Simulation summary

When a free-standing 5.07 nm thick (111) film of Al in #225 (conduction along [10-1] at 300 K, 22 atomic planes thick) is calculated with DFT-r2SCAN (remark: not checked against measurements), the width-normalized ballistic conductance at ΔEF = -0.2 eV is 71.8 G₀/nm, the width-normalized ballistic conductance at ΔEF = -0.1 eV is 71.8 G₀/nm, the width-normalized ballistic conductance at ΔEF = +0.1 eV is 74.5 G₀/nm and the width-normalized ballistic conductance at ΔEF = +0.2 eV is 77.1 G₀/nm. We ran PBEsol on rescaled r2SCAN geometries on a free-standing 1.1 nm thick (111) film of Rh in #225 (thickness: 5 atomic layers, top-side adsorbate: ordered O at 8 atoms/nm², temperature: 300 K, transport direction: [1-21]) (remark: not checked against measurements; functionals differ widely on its moments) and found that its ballistic conductance per unit width is 22.6 G₀/nm, its ballistic Landauer conductance per cross-sectional area G/A is 1.61 ×10¹⁵ S/m², its bulk-normalized ballistic conductance per area is 0.692, its conductivity ratio σ/σ_bulk assuming equal, constant relaxation times is 0.498 and its ballistic conductance ratio G/G_clean (same crystallographic direction) is 0.863.